At the GGA-PBEsol level, an ultrathin sheet of In$_3$Te$_2$S (remark: doubtful: the cell and its end members may not have kept one structure) shows an E$_{mix}$ (reference: InTe and InS sheets of the same type) of 6.321 meV per atom. At the HSEsol level, a sheet of In2TeS (remark: doubtful: it includes the strain energy of another functional's geometry) shows an E$_{mix}$ (reference: InTe and InS sheets of the same type) of 12.81 meV per atom. At the HSE06 hybrid DFT level, an ultrathin sheet of In$_6$Te$_5$S (remark: doubtful: it includes the strain energy of another functional's geometry) shows an E$_{mix}$ (reference: InTe and InS sheets of the same type) of 8.404 meV per atom. At the GGA-PBE level, an ultrathin sheet of In$_6$TeS$_5$ (remark: doubtful: it includes the strain energy of another functional's geometry) shows an E$_{mix}$ (reference: InTe and InS sheets of the same type) of 7.045 meV per atom.